First-principles data

Calculations on V2CrRh5 intermetallic (space group No. 38) with r²SCAN (remark: not the ground state) yield an isotropic aggregate V_P of 6.203 km/s, a polycrystalline transverse sound velocity of 3.329 km/s and a Debye temperature (elastic) of 465.5 K.

With PBEsol, we obtain for a neutral Ca vacancy defect (Vac_{Ca}) in Ca2CoIn8 intermetallic (space group No. 123) (cell size N_atoms = 33) a N(E) within ~0.4 eV of E_F of 0.491 states/eV per atom.

Calculations on AlTaSe2S2 (space group No. 2) with LDA (remark: doubtful: it includes the strain energy of another functional's geometry) yield a mixing energy relative to AlTaS4 and AlTaSe4 in the P2/m structure of 4.018 meV atom⁻¹.

Calculations on a (001)-oriented surface of SrGeSe3 (space group No. 12) (4.7 Å thick) with PBEsol yield a conduction band minimum below the vacuum level of 3.66 eV.

With PET-OMAD-S (machine-learned potential), we obtain for a (001)-oriented surface of silver sulfide (AgS2) (space group No. 205) (9.2 Å thick) a surface energy σ of 0.22 J/m².

Calculations on SrCuSi2 (space group P21/m) with GAM yield a N(E) within ~0.4 eV of E_F of 0.351 states/eV per atom.

Calculations on Al substituting for Cd in MgCdHg2Te4 (space group P-42m) (1 in 4) with HSE06 yield a calculated width of the largest electronic gap close to E_F of 0.980 eV and a calculated energy of the lowest unoccupied state relative to the highest occupied state of 0.000 eV.

With PBEsol, we obtain for a (100)-oriented surface of Ga5P3As2 (space group No. 44) (3.9 Å thick) an ionisation energy of 5.43 eV.

Calculations on InPd2SnBi intermetallic (space group No. 12) with r2SCAN+SOC (remark: doubtful: it includes the strain energy of another functional's geometry) yield an E_form of -0.33 eV atom⁻¹.

Calculations on KHBr2 (space group No. 140) with HSE06 yield a G_H of 6.22 GPa, an isotropic Young's modulus in the Voigt–Reuss–Hill (VRH) scheme of 15.82 GPa, an elastic constant C11 of 22.77 GPa, an elastic constant C12 of 12.78 GPa, an elastic constant C13 of 5.22 GPa and an elastic constant C33 of 16.38 GPa.

With EAM (force field), we obtain for a (110)-oriented surface of Ta3Mo intermetallic (space group No. 225) (9.2 Å thick) a surface energy σ of 2.09 J/m².

With PBEsol, we obtain for ScZr3Sn2 (space group P-4m2) a N(E) within ~0.4 eV of E_F of 0.876 states/eV per atom.

Calculations on Lu substituting for La (site 4 of 4) in Ba3La4O9 (space group R3) (1 in 8) with r2SCAN+SOC (remark: doubtful: it includes the strain energy of another functional's geometry) yield a substitution energy E_sub of -0.94 eV.

With optPBE-vdW, we obtain for a neutral K vacancy defect (Vac_{K}) (10-fold site) in K3OBr (space group No. 127) (30-atom simulation cell, with respect to the elemental phases) (remark: doubtful: it includes the strain energy of another functional's geometry) an E_form of 1.79 eV.

With r²SCAN, we obtain for a (001)-oriented surface of hafnium zinc carbide (Hf2ZnC) (space group No. 63) (4.5 Å thick) a N(E) within ~0.2 eV of E_F of 0.599 states/eV per atom.

With PBEsol, we obtain for TiMoCo3Pt3 intermetallic (space group No. 115) a N(E) within ~0.4 eV of E_F of 1.014 states/eV per atom, a spin polarization near the Fermi level of -36.47 % and a largest atomic spin magnetic moment of 1.386 μB.